formula, case, theory, remark, ΔG_RC relative to isolated reactants (T = 25 °C) [kJ/mol], Gibbs energy of the addition intermediate at 25 °C measured from the isolated reactants [kJ/mol], G(product complex) − G(separated reactants) at 25 °C [kJ/mol]
the aqueous cleavage of the Si-O bond of Si(GeH3)3-OH (a cluster model of SiGe) by acid hydrolysis with H3O⁺, "3 further explicit waters, etchant at 1 mol/L, associative path", r2SCAN-D4/SMD//B3LYP-D4, "this method missed its lab check; probably too high, as the hydronium must stay beside the bond", 28.1, 71.3, 23.6